At the PBE level, La1 Nb1 Se4 (I41/a, No. 88) shows a lattice constant a of 6.746 Å, a lattice constant c of 15.25 Å, a density of 5.240 g/cm³, a mean distance to the nearest neighbour of 2.540 Å, a shortest distance from Nb to its first shell of neighbours of 2.426 Å and a longest distance from Nb to its first shell of neighbours of 2.426 Å.
According to PBE, Li2 Nb1 O6 Ta1 (C2, No. 5) (+0.75% biaxial strain in the (001) plane) has a lattice constant a of 5.136 Å, a lattice constant b of 9.796 Å, a lattice constant c of 5.155 Å, a density of 4.985 g/cm³, a mean distance to the nearest neighbour of 1.982 Å and a shortest distance from Ta to its first shell of neighbours of 1.967 Å.
According to PBE+D3(BJ), Se (Pmma) (+3% biaxial strain in the (001) plane, other dimensions held) has a density of states within about 0.2 eV of the Fermi level of 0.527 states/eV per atom, a mean Fermi velocity of 10.30 10⁵ m/s and a mean in-plane stress, positive in tension of 4.357 GPa.
According to r²SCAN+D3(BJ), InGa3Se3S (P3m1) (-1% biaxial strain in the (0001) plane) has a volume of 25 Å³ per atom.